At the PBEsol ΔSCF on r2SCAN+rVV10 geometries level, a surface Zr atom (bonded to 6 O, and to Cl of the adsorbate; 1.3 Å below the adsorbate-free surface's top heavy atom; one of 4 alike) beside reacted WCl6 (split into Cl5W (on O and Zr) and Cl (on Zr)) on pristine monoclinic ZrO₂(-111) (adsorption density 0.75 nm⁻²) (remark: its lab check passed, but had no case like this; its calibration, in a metal, may not carry over; other products may be lower; less sure for a transition metal in a compound) shows a Zr 3d5/2 core ionization energy (relative to the vacuum level of the surface with no adsorbate, calibrated using one experimental peak) of 186.41 eV.